ScRhPdCd in F-43m, #216; DFT-PBEsol; ΔEf: -0.67 eV per atom
MgScIrPt in P4mm, #99; rSCAN; ΔEf: -0.97 eV per atom